First-principles data

Within DFT (r2SCAN), Ac2MgHfTe6 [P21/c] is found to have an electronic permittivity by r2SCAN of 9.84.

Within hybrid DFT (HSE06), triclinic Ba1 Bi7 O48 Sc7 Sr16 W1 [P-1, no. 2] is found to have a volume of 14.0 Å³/atom.

tetragonal Ca2 O8 Te1 W1 [I-4, no. 82] was studied in DFT (r2SCAN), where its density equals 5.51 g/cm³, its energy above competing phases equals 26 meV/atom and its cohesive energy equals 5.49 eV/atom.

The (0001) surface plane of hexagonal Na1 Ta1 Te2 [P6₃/mmc, no. 194] was studied in DFT (r2SCAN), where its surface energy equals 0.52 J/m2.

orthorhombic Os1 Sc2 [Pnma, no. 62] was studied in DFT (r2SCAN), where its shear modulus equals 28 GPa and its Young's modulus equals 78 GPa.

Within r2SCAN+rVV10, the (012) surface of Tl3NbS4 [Pnma] is found to have a surface energy of 0.31 J/m2.

tetragonal As1 Cs1 Mg1 [P4/nmm, no. 129] was studied in HSE06+D3, where its net magnetic moment equals 0.00 μB/atom.

K2Ta5N8 [P2/m] was studied in DFT (r2SCAN), where its shear modulus equals 115 GPa and its Young's modulus equals 285 GPa.

tetragonal Al4 Zn3 Zr1 [P4/mmm, no. 123] was studied in DFT (r2SCAN), where its density equals 5.12 g/cm³, its energy above competing phases equals 76 meV/atom, its cohesive energy equals 3.25 eV/atom and its states at Fermi level equals 0.36 per eV per atom.

Within hybrid DFT (HSE06), trigonal Ge2 Sb2 Se5 [P-3m1, no. 164] is found to have a calculated least direct gap of 0.51 eV and a calculated band gap with spin-orbit coupling of 0.44 eV.

Within DFT (r2SCAN), the (0 0 1) surface plane of tetragonal Ba2 F1 Ga1 Hf1 O5 [I4mm, no. 107] (remark: may be polar) is found to have a surface energy of 1.27 J/m2.

orthorhombic N2 Ti1 Zn1 [Pmc2₁, no. 26] was studied in r2SCAN+rVV10, where its density equals 4.93 g/cm³, its energy above competing phases equals 44 meV/atom and its cohesive energy equals 5.11 eV/atom.